We ran PBEsol on F(i) in C (carbon) (Fd-3m) (charge -1) (remark: from a small supercell, whose images affect the defect strongly; rough, as an atom is too loosely held to be harmonic) and found that its on-site force constant of F (softest direction) is 4.4 eV/Å², its on-site force constant of F (intermediate direction) is 6.1 eV/Å² and its on-site force constant of F (stiffest direction) is 70.3 eV/Å².